First-principles data

Task: estimate the r²SCAN result for the fcc Cu Σ5(210)[001] symmetric tilt grain boundary with substitutional Te (one tellurium atom for every 0.14 nm² of grain boundary, elongated normal to it at 0 K with transverse dimensions constrained, 30-site bicrystal of least width 3.6 Å, boundaries separated by 12 Å, strain based on the clean bicrystal's length, positive values tensile).
Answer: normal stress at 0% strain -13.2 GPa, normal stress at 3% strain -6.3 GPa, normal stress at 6% strain -0.8 GPa, normal stress at 9% strain 3.5 GPa and normal stress at 12% strain 6.8 GPa

Q: What does r²SCAN give for Re substituting for Mo at the Σ3 (111)[1-10] symmetric tilt grain boundary in bcc Mo (one rhenium atom for every 0.17 nm² of grain boundary, elongated normal to it at 0 K with transverse dimensions constrained, 30-site bicrystal of least width 4.5 Å, boundaries separated by 14 Å, strain based on the clean bicrystal's length, positive values tensile)?
A: The normal stress at 18% strain is 36.6 GPa and the normal stress at 19.5% strain is 37.7 GPa.